Computed values

When a neutral vacancy on the zinc sublattice in SrPt<sub>2</sub>ZnAl (I-4m2) (Zn-rich) is calculated with r2SCAN, the formation enthalpy is 1.61 eV.

When a neutral Pd vacancy in Ba2PdH4 (Pnma) (Pd-rich) is calculated with r2SCAN, the formation enthalpy is 1.28 eV.

We ran r2SCAN on a neutral vacancy on the palladium sublattice in MgPdGa (P-62m) (site 2d at 1/3 2/3 0.5, Pd-rich) and found that its formation enthalpy is 1.87 eV.

When a neutral vacancy on the oxygen sublattice in RuP<sub>3</sub>O<sub>9</sub> (P-1) (site 2i at 0.33 0.88 0.07, O-rich) is calculated with r2SCAN, the formation enthalpy is 3.43 eV.

When a neutral vacancy on the calcium sublattice in CaAu<sub>5</sub> (F-43m) (Ca-rich) is calculated with r2SCAN, the formation enthalpy is 3.40 eV.

When a neutral vacancy on the silver sublattice in Ag<sub>2</sub>MgGaF<sub>7</sub> weberite (site 4c at 0.25 0.25 0.25, Ag-rich) is calculated with r2SCAN, the formation enthalpy is 0.97 eV.

When a neutral vacancy on the magnesium sublattice in BaMg<sub>2</sub>P<sub>2</sub> (P-3m1) (Mg-rich) is calculated with r²SCAN+rVV10, the formation enthalpy is 4.30 eV.

When a neutral vacancy on the ruthenium sublattice in Gd<sub>5</sub>Ru<sub>2</sub>O<sub>12</sub> (C2/m) (Ru-rich) is calculated with r2SCAN, the formation enthalpy is 5.87 eV.